Calculated properties

HfZrO4 (Pc), N on O's site next to Y on Hf's site, polar orthorhombic phase, Hf and Zr in alternate (001) planes, charge +3, at a 3-fold site of O, C1 symmetry, local vibrational mode: the highest of 2 by DFT (r2SCAN) → proportion of the vibrational mode's kinetic energy localised on the nitrogen of the defect 0.56, normalized kinetic energy distribution (KED) weight in the mode for a neighboring O atom 1.34 Å away from the defect's N 0.34, normalized kinetic energy distribution (KED) weight in the mode for a neighboring O atom 1.36 Å away from the defect's N 0.09
Ti adatom at a close-packed Ag(100) step by transition-state theory on PBEsol with r2SCAN+rVV10's prefactor (remark: the same calculation in r2SCAN+rVV10 missed its lab check on barriers; the adatom is metastable, as it's lower once it enters or rearranges the surface; the prefactor is assumed, and may be tenfold off) → exchange rate per path for step descent at 25 °C 5.5e+07 s⁻¹, exchange rate per path for step descent at 100 °C 5.3e+08 s⁻¹, exchange rate per path for step descent at 250 °C 7e+09 s⁻¹, exchange rate per path for step descent at 400 °C 2.9e+10 s⁻¹
interstitial Si near the interface of SiO2 on Si(001) (model 3), at a depth of 0.2 Å in amorphous SiO2 from interface 1, first shell of 2 O + 2 Si for defect charge +2 and 1 O + 2 Si for 0 by hybrid DFT (HSE06) (remark: one site in one model; the defect moves or rebonds away from this site; its depth differs with its charge; this method missed its lab check) → one third of the trace of the 29Si hyperfine tensor A, atom with the most spin, charge state +1 -384.7 MHz
monoclinic HfO2 (P21/c), Sn on Hf's site next to interstitial Cu, charge +2, spin 1/2, about C1 symmetry, nucleus: O with 1 Cu at 1.90 Å and 3 Hf at 2.13 to 2.20 Å, 1.9 Å from the atom with the most spin by hybrid DFT (HSE06) → l = 1 component of the spin population in the atom's PAW sphere 0.075 electrons